Computed values

a-GeO2, reaction Ge-O + NH3 → Ge-NH2 + H-O of one molecule with one Ge-O bond, lowest found in a search over such bonds | r2SCAN+rVV10 (remark: this method missed its lab check on reaction energies; a learned potential made the glass) | overall reaction energy from the free gas molecule and guest-free glass to the product (negative if downhill): -0.88 eV
dissociation of adsorbed (CH3)2NNH2 into adsorbed CH3N(CH2)NH2 and H on F-precovered Rh(111) (9.9 F atoms per nm²), 1.01 nm² cell | rev-vdW-DF2 | C–H distance in the transition state, breaking bond: 1.87 Å | magnitude of the imaginary frequency at the transition state in the rigid-slab approximation: 380 cm-1 | net Bader charge of the adsorbate at the transition state: 0.99 e | change in forward activation energy on including zero-point energy: -0.12 eV
AlAs [#216], Zn_i at the 90° As-core Shockley partial, Burgers vector 1/6⟨112⟩, line along ⟨110⟩, glide plane (111), core structure: glide set, with the double-period reconstruction, one defect per 16.1 Å of line | HSE06 on r2SCAN geometries (remark: the same calculation in r2SCAN missed its lab check in Si; the core shifts or is rebuilt, so it depends on the defects' spacing; includes the potential of a charged line, which depends on the cell) | defect–dislocation binding energy at EF = EV + 0.77 eV, positive for attraction: 0.87 eV | defect–dislocation binding energy at EF = EV + 1.45 eV, positive for attraction: 3.27 eV
grain-boundary diffusion of O along the (11-24)[1-100] symmetric tilt boundary of hcp Ru | RPBE (remark: the same calculation in r2SCAN missed its lab check) | diffusion activation energy along [1-100], including any defect formation: 1.15 eV | diffusion activation energy along [22-4-3], including any defect formation: 1.14 eV | activation energy in the easiest direction minus the bulk value: 0.16 eV | effective boundary activation energy with segregation, Qgb + E_seg, minus the bulk activation energy (lowest-Q direction): -1.66 eV
cation–anion codoped Pca2₁ ZrO2 (Sc on 6.25% of cation sites, H on 3.12% of anion sites), stress-free, one quasi-random Zr30Sc2O62H2 cell, uniform polarization reversal through the tetragonal structure | DFT (r2SCAN) (remark: not checked against measurements) | ΔEsw (switching barrier): 40.0 meV per formula unit | end-point energy difference of the switching path (final minus initial) at fixed dopant arrangement: 6.0 meV per formula unit | spontaneous polarization Ps (half the switched charge along c): 49.3 μC/cm2
hydroxylated rutile SnO2(110) with terminal OH at 4.7 nm⁻² and bridging OH at 4.7 nm⁻², reaction O-H* + O-Sn(iPr)(NMe2)2* → (O)2Sn(iPr)(NMe2)* + HNMe2 (later ligand exchange; following O-H* + Sn(iPr)(NMe2)3 → O-Sn(iPr)(NMe2)2* + HNMe2; the grafted Sn is bonded to one O of the surface), 1.29 nm² cell | HSE06-D3(BJ)//r2SCAN+rVV10 (remark: not checked against measurements; sensitive to the slab's thickness) | energy of reaction to the separated products: 0.26 eV | pre-desorption reaction energy (to adsorbed products): -0.63 eV | desorption energy E_des (gaseous product): 0.90 eV
adsorbate-free RuO2(110), ordered monolayer of the phosphonic acid C12H27O3P (R-PO(OH)2 → RPO3H* + H*, R = dodecyl, H* on a surface anion), 5.1 molecules per nm², 2 per cell | rev-vdW-DF2 (remark: this kind of calculation missed its lab check; r2SCAN+rVV10's magnetism here may be an artefact; not every molecule is bonded to the surface; protons moved, so the layer isn't quite the equation's product; without spin, though the layer may be magnetic) | monolayer thickness d between the uppermost atoms of the uncoated substrate and of the molecules, neglecting H: 16.6 Å
V_O near the interfaces of a Hf0.5Zr0.5O2/SiO2 bilayer on Si(001), 0.6 Å into the amorphous SiO2 from interface 2, the first interface of SiO2 with Hf0.5Zr0.5O2, at a site bonded to 2 Si | HISS (remark: one site in one model; shallow levels aren't counted) | most stable charge state over the full Si bandgap: 0.00 e